Calculated properties

We ran AM05 on a neutral O vacancy (next to 1 Ag, 1 Pt and 2 Sc) in ScAgPtO4 [Imma] (28-atom cell, from the pure elements) (remark: doubtful: it includes the strain energy of another functional's geometry) and found that its formation energy is 2.57 eV.